We ran DFT (PBEsol) on Cd3ZnSe3Te (Cm) (+1.5% uniaxial strain along [100]) and found that its calculated smallest direct gap is 0.348 eV.

When HgZn4Se4Te (Imm2) is calculated with PET-MAD-S 1.6 (machine-learned potential), the volume is 25 Å³/atom.

When GaAl₃N₃P (#38) is calculated with rev-vdW-DF2 (remark: doubtful: it includes the strain energy of another functional's geometry), the energy of formation is -0.9 eV/atom.

When Hf₆Mo₂WPd₃ (#65) is calculated with vdW-DF3-opt2, the density of states within about 0.4 eV of the Fermi level is 0.681 states/eV per atom.